Simulation summary

When Cu on the Si sublattice at the coincidence-site interface of B20 CoSi(001) and O-terminated α-quartz SiO₂(0001) (area per solute 1.54 nm², supercell with 8:7 surface cells, rotation angle 0°, in-plane strains in SiO₂ of 2.9% and 1.8%) is calculated with DFT (r2SCAN) (remark: not checked against measurements; an idealized interface, with no sites tried inside the SiO2; the partner has distorted; r2SCAN probably overstates its magnetism; the host has moments that may be an artifact; the interface was relaxed in a higher electronic state), the energy of the solute at its most stable segregation site minus that on a substitutional site in bulk CoSi is -0.96 eV.
When Sb-for-Si substitution at the CSL interface of B20 CoSi(001) and TiN(111) (N-terminated) (solute substitution for Si at a distance of 1.0 Å from the interface plane, one solute per 1.15 nm², 6:15 surface-cell coincidence, 0° rotation, strain on TiN 1.5% and -2.4%) is calculated with DFT (r2SCAN) (remark: not checked against measurements; an idealized interface, with no sites tried inside the TiN; r2SCAN probably overstates its magnetism; may not be fully relaxed; the host has moments that may be an artifact; the interface was relaxed in a higher electronic state), the E_seg vs. substitutional solute in bulk CoSi (E_seg < 0: segregation favored) is -1.52 eV.